Simulation summary

Q: What does BEEF-vdW on rescaled rev-vdW-DF2 geometries give for subsurface interstitial N under the Si-terminated NbSi2(10-12) surface (the most weakly bound atom of an adsorbed layer of 4.9 N atoms/nm² (5 per cell), with the others left on the surface, most stable site up to 2.15 Å deep) (remark: the same calculation in rev-vdW-DF2 missed its lab check on pure metals)?
A: The relative energy (on-surface nitrogen taken as zero) is 0.58 eV.